Calculated properties

## hexagonal FeGe (P6/mmm), Re substituting for Ge (site 2 of 2), 1 in 18
HSE06 results
remark: doubtful: it includes the strain energy of another functional's geometry
substitution energy: 1.91 eV

## Zr4GaSb (P4/mcc), Hg substituting for Ga, 1 in 4
PBEsol results
substitution energy: 1.20 eV